{"formula": "Mg2CrCo3S8", "sg": "R-3m", "case": "neutral sulfur-on-magnesium antisite, 28-atom cell", "xc": "DFT-PBEsol", "remark": "not the ground state; doubtful: the moment doesn't fit the electron count, so bands are partly filled on this k-mesh", "net spin magnetic moment per cell [μ_B]": 6.159, "highest spin moment of any atom [μ_B]": 2.620}